First-principles data

compound & symmetry & case & functional & remark & result & experimental value \\
\hline
cubic Zn$_{4}$Te$_{3}$Se & No. 215 & - & Stillinger-Weber (force field) & - & volume 26.9 Å³ per atom & - \\
tetragonal C$_{5}$SnN$_{8}$ & No. 82 & at p = 9 GPa & PBE0@PBE & - & calculated smallest direct gap 3.065 eV & - \\
Sb & Pm-3m & - & LAK & - & mean Fermi velocity 16.70 10⁵ m/s & - \\
orthorhombic HfW & No. 65 & - & PBE & - & lattice constant a 3.320 Å; lattice constant b 4.746 Å; lattice constant c 4.669 Å; density 16.36 g/cm³; mean distance to the nearest neighbour 2.864 Å & - \\
CrFeBr4 & - & sheet & PBEsol & not the ground state & work function 4.58 eV & - \\
orthorhombic LiAuTe & No. 70 & ε_[010] = -1.5%, uniaxial & PET-OMAD-S (machine-learned potential) & - & volume 25.4 Å³ per atom & - \\
rhombohedral TiCr$_{4}$C$_{5}$ & No. 166 & - & PBEsol & - & density 6.112 g/cm³; mean distance to the nearest neighbour 2.031 Å; lattice constant a 2.898 Å; lattice constant c 35.41 Å; mean distance from the Ti site to its 6 nearest neighbours 2.108 Å & - \\
Ni3Au & Imm2 & +1% biaxial strain in the (010) plane & PBEsol & - & net moment 0.40 μB per atom & unstrained Ni0.75Au0.25 (alloy, Fm-3m): saturation moment per atom = 0.32 μB (quenched solid solution, from saturation magnetisation extrapolated to 0 K) \\